(110) surface of silicon with every outermost atom terminated by a single hydrogen atom, etch step (*Si)SiF3 + H2O(g) → *SiH + SiF3(OH)(g) (H2O breaking the last Si-Si back bond; once the site has reacted with 2 HF), in-plane cell area of 1.25 nm² by HSE06-D3(BJ)//r2SCAN+rVV10 with a ωB97M-V cluster correction (remark: r2SCAN+rVV10 missed its lab check on barriers; may include the relief of strain in an etched pit) -> E_a,rev (from adsorbed products) 3.59 eV